Simulation summary

r2SCAN+rVV10 gives SnLaSe [P4/nmm] a mean interband ε2 from 800 to 2500 nm of 6.8.
r²SCAN predicts that Ni6ZrSi4 [P-6m2] has a mean interband ε2 from 800 to 2500 nm of 30.
r²SCAN gives YMgRh2Si2 [P-3m1] a mean interband ε2 from 800 to 2500 nm of 20.
r²SCAN predicts that Sc2Y2Si2N [I4/mmm] has a mean interband ε2 from 800 to 2500 nm of 18.